Simulation summary

Formula	Symmetry	System	Functional	Remark	E<sub>f</sub> [eV per atom]	measured
orthorhombic Al<sub>3</sub>InSe<sub>2</sub>Te<sub>4</sub>	No. 44	-	DFT-LDA	doubtful: it includes the strain energy of another functional's geometry	-0.2	-
trigonal Y<sub>3</sub>As<sub>2</sub>Bi	No. 164	P3m1 order with 17% unlike pairs	GGA-PBEsol	-	-1.4	-
tetragonal AlIn<sub>4</sub>Ti<sub>5</sub>	No. 123	-	HSE	doubtful: it includes the strain energy of another functional's geometry	-0.3	-
ScNbMn4	P4/mmm	-	GGA-PBEsol	-	0.0	-
ZrTiVN3	P3m1	-	GGA-PBEsol	-	-1.6	-
monoclinic Ni<sub>3</sub>NbSi<sub>2</sub>	No. 12	-	PET-OMat-S (machine-learned potential)	-	-0.6	-
Bi4SeSTe4	C2/m	C2/m chemical order, 100% hetero-pairs	r²SCAN+D3(BJ)	-	-0.3	-
trigonal Mo<sub>2</sub>TiS<sub>2</sub>Se<sub>4</sub>	No. 156	-	rMS-RPBEl	doubtful: it includes the strain energy of another functional's geometry	-0.7	-
trigonal WGaInO<sub>6</sub>	No. 163	-	rSCAN	doubtful: it includes the strain energy of another functional's geometry	-2.1	-
monoclinic Al<sub>7</sub>Co<sub>2</sub>Fe<sub>2</sub>	No. 12	-	GGA-PBEsol	-	-0.4	-
InSeO3F	P-1	-	GGA-PBEsol	-	-1.4	-
tetragonal GaIn<sub>4</sub>Ti<sub>5</sub>	No. 123	-	rSCAN	doubtful: it includes the strain energy of another functional's geometry	-0.3	-
tetragonal Y<sub>2</sub>SO<sub>6</sub>	No. 121	-	HSE	-	-2.9	-
orthorhombic Ir<sub>2</sub>V	No. 63	-	r²SCAN	-	-0.5	-
monoclinic NiAgPt<sub>2</sub>Si<sub>4</sub>	No. 6	-	r²SCAN	-	-0.3	-
tetragonal AgRu<sub>3</sub>Ti<sub>8</sub>	No. 123	-	r²SCAN	-	-0.4	-
orthorhombic Bi<sub>2</sub>ScSb	No. 36	-	SCAN	doubtful: it includes the strain energy of another functional's geometry	-0.3	-
InGa6As7	R3	-	r²SCAN+SOC	doubtful: it includes the strain energy of another functional's geometry	-0.4	-
orthorhombic AgAuHf<sub>2</sub>	No. 51	-	r²SCAN	-	-0.4	-
triclinic CH<sub>7</sub>In<sub>3</sub>O	No. 2	-	r²SCAN+D3(BJ)	-	0.2	-
monoclinic Ti<sub>3</sub>LuC<sub>3</sub>	No. 9	-	GGA-PBEsol	-	-0.6	-
hexagonal nickel ditelluride (NiTe<sub>2</sub>)	No. 194	-	HSE	doubtful: it includes the strain energy of another functional's geometry	-0.1	NiTe2 (P-3m1): formation enthalpy = -21 kcal/mol (298 K)
orthorhombic Cu<sub>3</sub>PbS<sub>2</sub>Se<sub>2</sub>	No. 42	-	r²SCAN	-	-0.3	-
Rb2LiPF6	Fm-3m	-	PET-MAD-S 1.6+D3(BJ) (machine-learned potential)	-	-2.7	-